| compound | system | method | remark | result |
|---|---|---|---|---|
| amorphous InGaZnO_x (In/Ga/Zn molar ratio 1/3/6) | Zn atom (neighbours O at 1.95, 2.11 and 2.23 Å; H at 1.73 Å; nearest metal Zn at 2.67 Å; 1.66 Å from the defect) at an O vacancy with one H 2.3 Å away (charge -1; as H on metal; the missing O was bonded to 1 Ga and 3 Zn; the metals nearest to the vacant site are Ga at 1.5 Å, Zn at 1.7 Å, Zn at 1.7 Å, Zn at 2.6 Å and In at 3.4 Å) | r²SCAN ΔSCF | not checked against measurements; a learned potential made the glass; metals trap two of the electrons, and in HSE06 such forms are almost never as stable as charge +1; without the cell's charged background, about 0.2 eV higher per unit of positive charge | core-level Zn 2p binding-energy shift (relative to its element's mean in the defect-free film) 0.21 eV |
| amorphous Ga-Zn-O with Ga:Zn = 1:2 | Zn atom (with a share of the trapped electrons; neighbours O at 1.90, 1.99 and 2.29 Å; nearest metal Zn at 2.40 Å; 1.69 Å from the defect) at an O vacancy (charge 0; the missing O was bonded to 1 Ga and 3 Zn; nearest metals Zn at 1.7 Å, Zn at 1.8 Å, Zn at 1.9 Å, Ga at 3.0 Å and Zn at 3.2 Å) | LAK ΔSCF on r²SCAN geometries | not checked against measurements; a learned potential made the glass; includes a lasting rearrangement of the glass | core-level Zn 2p binding-energy shift (relative to its element's mean in the defect-free film) -0.07 eV |
| amorphous Ga-Zn-O with Ga:Zn = 1:5 | Zn atom (neighbours O at 1.94, 1.98 and 2.05 Å; H at 1.66 Å; nearest metal Zn at 2.84 Å; 1.66 Å from the defect) at an O vacancy holding two H (charge 0; as two H on metals; the missing O was bonded to 2 Ga and 1 Zn; nearest metals Ga at 1.8 Å, Zn at 2.0 Å, Ga at 2.8 Å, Zn at 3.2 Å and Zn at 3.3 Å) | HSE06 ΔSCF on r²SCAN geometries | not checked against measurements; a learned potential made the glass; includes a lasting rearrangement of the glass | core-level Zn 2p binding-energy shift (relative to its element's mean in the defect-free film) 0.21 eV |
| amorphous Ga-Zn oxide (Ga:Zn = 1:1) | Zn atom (with a share of the trapped electrons; neighbours O at 1.99, 2.03 and 2.13 Å; nearest metal Zn at 2.63 Å; 1.54 Å from the defect) at an O vacancy (charge 0; the missing O was bonded to 1 Ga and 3 Zn; nearest metals Zn at 1.5 Å, Zn at 1.6 Å, Zn at 1.9 Å, Ga at 1.9 Å and Zn at 3.7 Å) | LAK ΔSCF on r²SCAN geometries | not checked against measurements; a learned potential made the glass | core-level Zn 2p binding-energy shift (relative to its element's mean in the defect-free film) 0.46 eV |
| sphalerite (zinc(II) sulfide) | P_S, charge +3, atom: Zn with 3 S at 2.20 to 2.61 Å and 1 P at 2.35 Å, 2.4 Å from the defect | PBEsol ΔSCF on r²SCAN geometries | such values missed their lab check, which had only other elements | core-level Zn 2p binding-energy shift (relative to the perfect crystal) 1.41 eV |
| amorphous In-Ga-Zn oxide (In:Ga:Zn = 3:1:1) | Zn atom (with a share of the trapped electrons; neighbours O at 1.94, 2.10 and 2.41 Å; nearest metal Ga at 2.43 Å; 2.78 Å from the defect) at interstitial H (charge -1; as a hydroxyl; nearest metals In at 2.6 Å, Zn at 2.8 Å, In at 2.8 Å, In at 2.9 Å and In at 3.0 Å) | LAK ΔSCF on r²SCAN geometries | not checked against measurements; a learned potential made the glass; it may ionize in a larger cell; metals trap two of the electrons, and in HSE06 such forms are almost never as stable as charge +1; includes a lasting rearrangement of the glass; without the cell's charged background, about 0.2 eV higher per unit of positive charge | core-level Zn 2p binding-energy shift (relative to its element's mean in the defect-free film) -0.06 eV |
| non-crystalline Al₂O₃ layer over a non-crystalline InGaZn₄O₇ underlayer | Zn atom (bonded to 3 O at 1.86 to 1.91 Å; 3.0 Å from the defect's centre; 1.6 Å into the amorphous InGaZn4O7 from the interface) at an O vacancy with added S (charge +6; 0.9 Å into the amorphous Al2O3 from the interface) in a stack | PBEsol ΔSCF on HSE06 geometries | atoms' shifts narrowly missed their lab check; one small model of the interface; includes a wider rearrangement of the stack; an unsure alignment; atoms move off their sites; the passivant doesn't stay bonded at the defect | core-level Zn 2p binding-energy shift (relative to the mean line inside the amorphous InGaZn4O7 without the defect) 1.55 eV; initial-state part of the Zn 2p shift (relative to the mean line inside the amorphous InGaZn4O7 without the defect) 1.75 eV; final-state (screening) part of the Zn 2p shift (relative to the mean line inside the amorphous InGaZn4O7 without the defect) -0.20 eV |
| amorphous In-Zn oxide (In:Zn = 1:5) | Zn atom (with a share of the trapped electrons; neighbours O at 1.94 and 2.06 Å; nearest metal Zn at 2.43 Å; 2.04 Å from the defect) at interstitial H (charge -1; as a hydroxyl; nearest metals Zn at 2.0 Å, Zn at 2.3 Å, Zn at 2.5 Å, Zn at 2.5 Å and Zn at 2.8 Å) | HSE06 ΔSCF on r²SCAN geometries | not checked against measurements; a learned potential made the glass; it may ionize in a larger cell; metals trap two of the electrons, and in HSE06 such forms are almost never as stable as charge +1; without the cell's charged background, about 0.2 eV higher per unit of positive charge | core-level Zn 2p binding-energy shift (relative to its element's mean in the defect-free film) 0.40 eV |